Simulation summary

formula & symmetry & system & method & remark & result \\
\hline
AlLiO$_8$S$_2$ & C2/m & - & MS-PBEl & doubtful: it relaxed to a cell whose proportions differ from the given one's by over 8% & CBM effective mass 0.58 m_0 \\
wurtzite MgSe & P63mc & - & PBEsol+D3 & - & ΔE relative to the ZB phase -5.80 meV atom⁻¹ \\
Hf$_3$SSe$_3$Te$_2$ & P3m1 & - & rVV10 & - & bulk modulus B 33 GPa \\
Ta3As & Pm-3n & - & HSE06 hybrid DFT & - & calculated energy gap 0.00 eV \\
AlB3P2Bi2 & Cmm2 & - & HSE06 hybrid DFT & - & calculated energy gap 0.00 eV \\
LiTi$_2$ & I4/mmm & - & r2SCAN meta-GGA & - & electronic density of states near the Fermi level (within about 0.2 eV) 0.672 states/eV per atom; mean magnitude of the group velocity on the Fermi surface 3.237 10⁵ m/s \\
InSc$_2$Zr & P4/mmm & - & HSE06 hybrid DFT & without LO-TO splitting & highest-frequency Γ mode without LO–TO splitting 212 1/cm \\
MgS$_2$Te$_2$Zn$_3$ & C2 & [100] axis strained uniaxially by +1.6% & HISS & - & lowest Γ-point phonon frequency excluding acoustic modes (imaginary reported as negative) 72.79 1/cm \\